Compound	Space group	Theory	r2SCAN electronic dielectric constant
orthorhombic LiSbS₂	Cmc2₁	r2SCAN meta-GGA	8.25